PBEsol+D3(BJ) predicts that a (010)-oriented surface of sanguite (potassium copper trichloride) in P2_1/c, No. 14 (d_slab = 13.7 Å) (remark: not the ground state) has a net moment of 0.00 μB per atom. DFT (PBEsol) gives a (010)-oriented surface of monoclinic Fe2Co2Al7 in C2/m, No. 12 (d_slab = 11.1 Å) a net moment of 0.29 μB per atom. HSE12s gives a (10-10)-oriented surface of rhombohedral BaGdO3 in R-3c, No. 167 (d_slab = 7.1 Å) a net moment of 1.20 μB per atom. DFT-LDA predicts that a (100)-oriented surface of tetragonal UIr2Ge2 in P4/nmm, No. 129 (d_slab = 8.3 Å) (remark: not the ground state) has a net moment of 0.30 μB per atom. HSE03 predicts that tetragonal TaNbNi2Si4 in P4mm, No. 99 has a net moment of 0.16 μB per atom. DFT (PBEsol) predicts that the (110) surface of Y3Co2Ni in P4/mmm (7.0 Å film) has a net moment of 0.08 μB per atom. r2SCAN+D3(BJ) gives a two-dimensional crystal of orthorhombic neodymium tritelluride in Cmcm, No. 63 (1 ML) a net moment of 0.75 μB per atom. r2SCAN meta-GGA gives a (001)-oriented film of iron arsenide (~9 Å thick) (remark: not the ground state) a net moment of 0.93 μB per atom. HSE06 hybrid DFT gives a (001)-oriented film of Fe5Co6Al (t_film ≈ 12 Å, surface ∥ parent {110}_cubic, outermost Co → Ir) a net moment of 1.96 μB per atom. BEEF-vdW predicts that a (11-20)-oriented surface of trigonal CoAg3Cu2 in P3m1, No. 156 (d_slab = 8.2 Å) has a net moment of 0.28 μB per atom. HSE06 hybrid DFT gives V2Co2PtNi3 in I4mm a net moment of 0.61 μB per atom. r2SCAN meta-GGA gives cubic Ba2ScTiO6 in Fm-3m, No. 225 (remark: doubtful: two programs disagree under PBEsol) a net moment of 0.10 μB per atom.